Simulation summary

We ran B3LYP on a Bi atom occupying a Sn lattice site (Bi(Sn)) (site 3 of 3) in ordered Sn0.75Ge0.25O2 [Pmmm] (1 out of 6) (remark: doubtful) and found that its net spin moment of the cell is 0.250 μB and its largest spin moment on one atom is 0.049 μB.
We ran DFT-PBEsol on a Pb atom occupying a Ga lattice site (Pb(Ga)) in gallium aluminum oxide (GaAlO3) [R-3] (1 out of 8) and found that its net spin moment of the cell is 0.926 μB and its largest spin moment on one atom is 0.135 μB.
We ran DFT-PBEsol on a neutral Ga vacancy (3-fold site) in Ga2CS [R3m] (28-atom cell) (remark: doubtful) and found that its net spin moment of the cell is 3 μB.
When an Ag atom occupying a Mg lattice site (Ag(Mg)) in ordered Mg0.25Cd0.75O [Amm2] (1 out of 4) is calculated with DFT-r2SCAN, the net spin moment of the cell is 1 μB and the largest spin moment on one atom is 0.333 μB.
When a neutral Cd interstitial (Cd(i)) in hexagonal CdS (simulation box of 36 atoms) is calculated with DFT-r2SCAN (remark: doubtful), the net spin moment of the cell is 0.245 μB and the largest spin moment on one atom is 0.052 μB.
We ran DFT-r2SCAN on a neutral O vacancy (V(O)) (next to 1 Al) in magnesium aluminum titanium oxide (MgAl2TiO6) [P-3m1] (simulation box of 40 atoms) (remark: doubtful: the moment doesn't fit the electron count, so bands are partly filled on this k-mesh) and found that its net spin moment of the cell is 1.15 μB and its largest spin moment on one atom is 0.148 μB.
We ran PBE+D3(BJ) on an Al atom occupying a Pb lattice site (Al(Pb)) in a sheet of lead oxide (PbO) (25% Al substitution) and found that its net spin moment of the cell is 1 μB and its largest spin moment on one atom is 0.152 μB.
We ran B3LYP on a neutral In vacancy (V(In)) (site 1 of 2) in indium gallium aluminum nitride (In2Ga3AlN6) [P3m1] (simulation box of 36 atoms) and found that its net spin moment of the cell is 3 μB and its largest spin moment on one atom is 0.534 μB.
When a Cu atom occupying a Zn lattice site (Cu(Zn)) in B1 ZnO (1 out of 16) is calculated with DFT-r2SCAN, the net spin moment of the cell is 1 μB and the largest spin moment on one atom is 0.635 μB.
When a Sc atom occupying a Mo lattice site (Sc(Mo)) in ordered W0.5Mo0.5SSe [P-6m2] (1 out of 4) is calculated with DFT (LDA) (remark: doubtful: the moment doesn't fit the electron count, so bands are partly filled on this k-mesh), the net spin moment of the cell is 0.630 μB and the largest spin moment on one atom is 0.088 μB.
When a neutral Ga-on-As antisite (next to 1 Ga and 3 In) in CuPt-ordered InGaAs2 [R3m] (28-atom cell) is calculated with DFT-PBEsol (remark: doubtful), the net spin moment of the cell is 0.246 μB and the largest spin moment on one atom is 0.026 μB.
When a Mg atom occupying an In lattice site (Mg(In)) in ScInSi2O7 [C2] (1 out of 4) is calculated with r2SCAN+D3(BJ)-ATM, the net spin moment of the cell is 1 μB and the largest spin moment on one atom is 0.149 μB.